[HSE06] TiV2MoN4 (P3m1), neutral Mo vacancy, 32-atom cell, from the pure elements (remark: doubtful: it includes the strain energy of another functional's geometry): formation energy = 3.1 eV
[r²SCAN] BaAu3Si (C2/m), Hf substituting for Ba, 1 in 6: density of states within about 0.4 eV of the Fermi level = 0.354 states/eV per atom